DFT results

compound; space group; case; method; remark; result
Cu(110) slab, initially bare, with S surface coverage of 11.2 atoms per square nanometre; -; removal of one surface atom as Cu(g), simulation cell with a 0.72 nm² cross-section parallel to the surface; r2SCAN+rVV10; "not checked against measurements; a rebuilt layer, which a real surface needn't reach; an upper bound"; lowest removal energy found among the sites, with any ligands supplied by the surface 4.48 eV
orthorhombic tantalum(V) nitride; -; Cl interstitial (Cl_i); DD-RSH-CAM; "a lower state may be missing; this method missed its lab check"; "trap level Et − Ev (+/-) 1.01 eV; trap depth Ec − Et (+/-) 1.29 eV"
perovskite SrTiO3 with 3 Sr replaced by Ba in a supercell of 4 formula units; -; lowest arrangement found, (001) film clamped to the lattice of SrMoO3, space group Pm; PBEsol; "not checked against measurements; for one orientation of the dopants"; calculated E_gap 2.11 eV
hydroxylated cubic bixbyite In2O3(111) (3.4 bridging OH/nm²); -; -; PBEsol ΔSCF on r2SCAN+rVV10 geometries; -; O 1s binding energy (interior line, about 4 Å deep, referenced to the vacuum level, calibrated to one measured line) 534.06 eV
wurtzite aluminum nitride; P63mc, hexagonal; Zn interstitial (Zn_i), isotropic average, with 1e20 neutral defects per cm³; r2SCAN + T-matrix and Boltzmann transport; this method missed its lab check; lattice thermal conductivity κL at 300 K with the defect modeled as a massless force-constant perturbation 167 W/m-K
C on Si's site near the interface of SiO2 on the polar faces of 4H-SiC; -; 0.8 Å into the 4H-SiC from interface 1, the Si face, (0001), of 4H-SiC against SiO2; TASK; "one site in one model; a metastable level in HSE06; includes a wider rearrangement of the stack; its depth differs with its charge; the same calculation in HSE06 missed its lab check"; "+2/+1 CTL referenced to the 4H-SiC VBM 0.30 eV; +1/0 CTL referenced to the 4H-SiC VBM 0.02 eV"
Ir(111)-(2×2) with 0.25 ML of O in fcc sites; -; Co atom (bonded to H, 5 C and Co) of intact adsorbed dicobalt hexacarbonyl tert-butylacetylene, coverage = 0.98/nm2; r2SCAN+rVV10; at best metastable, as a reacted form is lower; "bonded Co–H distance 1.65 angstrom; smallest bond length d(Co–C) 1.77 angstrom; maximum Co–C bond length 2.13 angstrom; Co–Co bond length 2.45 angstrom; height above the topmost non-hydrogen atom of the adsorbate-free surface 2.5 angstrom"
formation of Ru(N(CH3)2)Cl3 and SiH3Cl from RuCl4 and SiH3N(CH3)2 by gas-phase ligand exchange; -; -; ωB97M-V//ωB97X-D3(BJ); "not checked against measurements; a ground state's spin is unsure"; "heat of reaction ΔH at 298 K -84.8 kJ/mol; Gibbs free energy of reaction at 100 °C and 1 bar -83.6 kJ/mol; Gibbs free energy of reaction at 200 °C and 1 bar -83.4 kJ/mol; Gibbs free energy of reaction at 300 °C and 1 bar -83.3 kJ/mol; Gibbs free energy of reaction at 400 °C and 1 bar -83.2 kJ/mol"
Ag in place of one Sc atom 0.2 Å below the Al/Sc-terminated Al3Sc(111) surface; -; -; rev-vdW-DF2; -; "h_Ag above the clean-surface top atomic plane 0.18 angstrom; Ag off-centering distance 0.42 angstrom; shortest Ag–Al distance 2.87 angstrom; net Bader charge of Ag -0.65 e; Δr_max (host atoms) 0.09 angstrom"
fluorine substituting for oxygen in amorphous indium gallium zinc oxide (In:Ga:Zn = 4:2:3); -; O site originally coordinated by Ga (1.80 Å), Zn (1.89 Å) and In (2.14 Å), EF at the CBM, referenced to ½F2 and ½O2; DD-PBE0; "a learned potential made the glass; not checked against measurements; one site in one model"; defect formation energy, q = +1 -0.27 eV
Ru (ruthenium); P63/mmc, hexagonal; C adatom on the (0001) surface, hcp-hollow adsorption of C at the close-packed B ledge (triangular riser), binding to 1 Ru in the edge row and 2 in the terrace, line density 1/(8.1 Å), unreconstructed (01-19) vicinal face, terraces of mean width 10.5 Å bounded alternately by A and B ledges; RPBE on rescaled PBEsol geometries; not checked against measurements; relative energy ΔE with respect to the most favorable terrace site 0.25 eV
Nb atom dissolved interstitially in amorphous Ti42C17N41; -; geometry-optimized from the largest cavities, site average; RPBE on r2SCAN geometries; "the same calculation in r2SCAN missed its lab check; a learned potential made the glass; single hops understate the barrier to diffusion"; "lowest single-hop migration barrier 1.53 eV; dissolution energy at the saddle point of the lowest-barrier hop, relative to bulk Nb 0.84 eV"
amorphous HfO2 with 6.7 OH per nm²; -; "reaction O-H* + HfCp(NMe2)3 → O-Hf(C5H5)(NMe2)2* + HNMe2 (HfCp(NMe2)3 = (cyclopentadienyl)tris(dimethylamido)hafnium) at a full inhibitor layer of pyrrole (bound by pyrrole + OH* → C4H4N* + H2O; 3.3 per nm²), less one molecule per cell,, 1.19 nm² cell"; r2SCAN+rVV10; "an unconfirmed saddle; one patch of a glass that a learned potential made"; "Bader partial charge on the reacting O atom in the transition-state structure -1.33 e; Bader partial charge on the reacting H atom in the transition-state structure 0.56 e; Bader partial charge on the reacting Hf atom in the transition-state structure 2.42 e; Bader partial charge on the reacting N atom in the transition-state structure -1.24 e"
β-Si3N4(0001) with 6.0 OH/nm² and 6.0 NH/nm²; -; "H2 adsorbed on a full inhibitor layer of bis(dimethylamino)dimethylsilane (bound by SiMe2(NMe2)2 + H* → SiC4H12N* + C2H7N; 2.0 per nm²), cell footprint 1.50 nm²"; r2SCAN+rVV10; "this method missed its lab check on layers' densities and losses; the slab has a lower form"; non-dissociative adsorption energy (negative if bound) -0.03 eV
H/Si(111) (1 ML, one H on each top Si); -; "C atom (in C5H9O2; bonded to 2 C and O) of reacted acetylacetone (enol) (turned into C5H9O2 (with H from the slab, on Si)), coverage = 0.87/nm2"; r2SCAN ΔSCF on r2SCAN+rVV10 geometries; other products may be lower; C 1s binding energy (referenced to the vacuum level of the adsorbate-free surface, calibrated to one measured line) 290.78 eV
reactant complex of the gas-phase oxidative addition Rh(EtCp) + NH3 → RhH(EtCp)(NH2); -; 2S+1 = 3; PBE0-D3(BJ)//ωB97X-D3(BJ); not checked against measurements; ΔH_298 with respect to the isolated reactants -105.5 kJ/mol